Calculated properties

[HSE06] YNi3AlB (space group P6/mmm), neutral Al on the Y site (next to 6 B, 12 Ni and 2 Y), 36-atom cell, from the pure elements (remark: doubtful: it includes the strain energy of another functional's geometry): formation energy = 1.23 eV
[PBEsol] CdZn3S2Se2 (space group R3m), neutral Zn vacancy (next to 4 S), 32-atom cell, from the pure elements: formation energy = 3.81 eV